{"formula": "NaYO₂", "sg": "R3̄m, #166", "xc": "DD-r2SCANH with spin-orbit coupling", "calculated E_gap [eV]": 7.60}
{"formula": "LaNiGa₂", "sg": "Cmcm, #63", "xc": "r2SCAN", "D_calc [g/cm^3]": 7.08, "E_compound − E_competing phases [meV per atom]": 8, "cohesive energy per atom [eV/atom]": 4.23, "N(EF) [per eV per atom]": 0.76}
{"formula": "ZnCo₂O₄", "sg": "Fd3̄m, #227", "case": "element: Co", "xc": "PBEsol+U+V", "mean U_LR [eV]": 8.44, "average intersite interaction V with the ligands from linear-response theory [eV]": 1.08, "d-orbital contribution to the valence band maximum from PBEsol+U+V [%]": 0.00}
{"formula": "AuAlSnTe4", "sg": "Imma", "xc": "HSE06+D3", "calculated E_gap [eV]": 0.00}
{"formula": "TiRuO4", "sg": "Cmmm", "xc": "r2SCAN, with independent particles", "optical constant k of the film at 365 nm": 1.39, "refractive index n of the film at 365 nm": 2.81}
{"formula": "FeF₄", "sg": "C2/c, #15", "xc": "r2SCAN+U", "D_calc [g/cm^3]": 3.52, "E_compound − E_competing phases [meV per atom]": 30}
{"formula": "BaCo2Al9", "sg": "P6/mmm", "case": "(11-20) surface, no spin", "xc": "r2SCAN", "surface energy [J/m²]": 1.51}
{"formula": "NiP", "sg": "Fm3̄m, #225", "xc": "r2SCAN", "total magnetic moment per atom [μB/atom]": 0.00}
{"formula": "Ba2TaO4", "sg": "I4/mmm", "xc": "the Boltzmann equation for a metal (on r2SCAN's electron-phonon coupling, with PBEsol's spin-orbit correction)", "electron λ_mfp(300 K) [nm]": 6.3, "intrinsic (phonon-limited) resistivity ρ at 300 K [μΩ-cm]": 40.43, "electrical resistivity of a square nanowire 8 nm wide at 300 K (r2SCAN, with any SOC correction) [μΩ-cm]": 51.9, "electron transport relaxation time τtr at 300 K (Drude model, r2SCAN, incl. any SOC correction) [fs]": 11.9, "resistivity along the most resistive direction divided by that along the least resistive (r²SCAN, any spin-orbit correction included)": 2.63, "phonon-limited resistivity at 300 K along the most conductive direction (r2SCAN, with any spin-orbit correction) [μΩ-cm]": 32.09}
{"formula": "FeWN2", "sg": "P63/mmc", "xc": "r2SCAN", "mean atomic volume [Å³ per atom]": 9.8}
{"formula": "Ti6Ru5OsP6", "sg": "Amm2", "case": "(120) surface", "xc": "r2SCAN+rVV10", "surface energy [J/m²]": 2.16}
{"formula": "Sc₆AlB₈O₃", "sg": "P3̄m1, #164", "xc": "r2SCAN", "bulk modulus B [GPa]": 193}
{"formula": "ZnGa₂SnN₄", "sg": "I4̄, #82", "xc": "r2SCAN", "total magnetic moment per atom [μB/atom]": 0.00}
{"formula": "WO3", "sg": "P21", "xc": "r2SCAN", "remark": "without LO-TO splitting", "highest Γ-point phonon frequency [cm⁻¹]": 1076}
{"formula": "Be₂Mn₂Al₃Ir₅Se₁₆", "sg": "P2/m, #10", "xc": "r2SCAN", "bulk modulus B [GPa]": 88}
{"formula": "Bi2FeCrO6", "sg": "P21", "xc": "r2SCAN", "modulus of rigidity (G) [GPa]": 69, "modulus of elasticity [GPa]": 173}
{"formula": "PbO2", "sg": "Fm-3m", "xc": "HSE06", "E_f [eV/atom]": -0.57, "lab value": "PbO2 (tetragonal, P42/mnm): formation enthalpy -277.4 kJ/mol (298 K)"}
{"formula": "NaBiTi₂O₂F₈", "sg": "C2, #5", "xc": "r2SCANh", "mean atomic volume [Å³ per atom]": 14.2}
{"formula": "ZnSiF₆", "sg": "R3̄, #148", "xc": "r2SCAN", "high-frequency dielectric constant ε∞ (r2SCAN)": 2.09}
{"formula": "ordered BaLaGa₄.₅Al₁.₅ThN₉", "sg": "P1, #1", "xc": "PBEsol", "total magnetic moment per atom [μB/atom]": 0.00}
{"formula": "BiRuO₄", "sg": "P2₁/c, #14", "xc": "r2SCAN+U, with PBEsol+U's ε∞", "frequency of the highest optical mode at the Γ point (LO–TO splitting included) [cm⁻¹]": 753, "refractive index for light polarised along the slowest principal axis": 4.67}
{"formula": "InO", "sg": "I4/mmm, #139", "case": "gap: HSE06, wavelength: 248, period: 100, width: 30, height: 150", "xc": "Meep, on r2SCAN with the gap of HSE06", "wire grid polarizer contrast ratio at 248 nm [dB]": 31.7, "TM transmittance of the wire-grid polarizer at 248 nm [%]": 45}
{"formula": "TmAgGeTe₃", "sg": "P3m1, #156", "xc": "HSE06", "remark": "4f levels left out", "calculated E_gap [eV]": 1.09}
{"formula": "Li2Ni6RhH9", "sg": "P-31m", "xc": "phonons alone in r2SCAN, at 300 K", "electron mean free path λ at 300 K (r2SCAN) [nm]": 8.8}